DFT results

compound & system & functional & remark & result \\
\hline
Ni_5 cluster on the hydroxylated (-111) surface of monoclinic HfO2 with 2.3 nm⁻² terminal OH and 2.3 nm⁻² bridging OH & lowest heaped or upright form & r²SCAN+rVV10 & - & shortest Ni-Ni distance in the cluster 2.23 Å; shortest adsorbate–O(surface) distance 1.95 Å; cluster net charge from Bader analysis 0.30 e; Σm_Hirshfeld over the cluster atoms (spin only) 4.0 μ_B; metal–support adhesion energy of the whole cluster, with the free cluster held in its adsorbed shape (positive if bound) 5.00 eV \\
low-cristobalite SiO2(101) (single-silanol coverage: 4.9 nm⁻²) & band of the torsion of NH2 bonded to Hf (mixed with the bend of OH bonded to Hf and Si; one mode per cell) at the reacting site after the step O-HfBr3* + NH3 → O-HfBr2(NH2)* + HBr (earlier: HfBr4 binds at O-H and loses Br as HBr), 1.6 nm² cell & rev-vdW-DF2 & not checked against measurements; the product may have lower forms; less sure, as it couples to atoms that were held & absolute IR intensity A per cell (E-field perpendicular to the surface) 0.4 km/mol \\